neutral Ag atom interacting with a neutral Ir atom in vacuum, lowest-energy electronic solution found, vs. two non-interacting atoms by scalar-relativistic MP2 (remark: not checked against measurements) → interaction potential at an internuclear distance of 0.4 Å 8066.5 eV, interaction potential at an internuclear distance of 0.9 Å 436.0 eV, interaction potential at an internuclear distance of 1 Å 267.9 eV
InGaZnO$_4$ (amorphous, quench rate = 3 K/ps), Zn atom (neighbours O at 1.91, 1.93, 2.00 and 2.16 Å; H at 1.67 Å; nearest metal Zn at 2.81 Å; 1.67 Å from the defect) at interstitial H (charge 0; as H on metal; nearest metals Zn at 1.7 Å, Zn at 1.7 Å, Ga at 2.8 Å, In at 3.1 Å and In at 3.2 Å) by LAK on r2SCAN geometries (remark: a learned potential made the glass; the structure isn't a minimum in HSE06; this form is never the stable one in HSE06) → integrated s spin density within the atom's PAW sphere -0.014 electrons, spin-up minus spin-down p occupancy of the atom's PAW sphere -0.002 electrons, local d spin magnetization in the PAW sphere 0.098 electrons
c-In$_2$O$_3$, K$_{\mathrm{In}}$, substitutional 8a site bonded to 6 O, mean bond length at the site 2.18 Å, chemical-potential limit that minimises the formation energy, μ_K − μ_K(elemental) = -2.09 eV, μ_In − μ_In(elemental) = -2.98 eV by r2SCAN with HSE06 band edges (remark: not checked against measurements) → formation energy in the -2 charge state with the Fermi level at the valence band maximum 7.28 eV
the gas-phase reaction Al(NEtMe)3 + NH3 → Al(NH2)(NEtMe)2 + HNEtMe by PBE0-D3(BJ) → modulus of the imaginary harmonic frequency of the transition structure 1290 cm-1, d$_{TS}$(N-H), breaking bond 1.267 Å, d$_{TS}$(Al-N), breaking bond 1.947 Å, N-H distance of the forming bond at the TS 1.363 Å, Al-N distance of the forming bond at the TS 1.953 Å